{"compound": "half-Heusler ZrCoBi", "method": "HSE06 with spin-orbit coupling", "HSE06+SOC band gap [eV]": 1.24, "E_inv (HSE06, negative for inverted bands) [eV]": 2.16}
{"compound": "Bi₂GeTe₄", "space_group": "R-3m", "method": "HSE06 with spin-orbit coupling", "HSE06+SOC band gap [eV]": 0.08, "E_inv (HSE06, negative for inverted bands) [eV]": 0.08}